| Compound | System | Method | Mixing enthalpy ΔH_mix with respect to W₂SeTe₃ and Mo₂SeTe₃ in the same 2D structure [meV atom⁻¹] |
|---|---|---|---|
| MoWSeTe₃ | free-standing 2D crystal | MACE-MPA-0 (machine-learned potential) | 13.91 |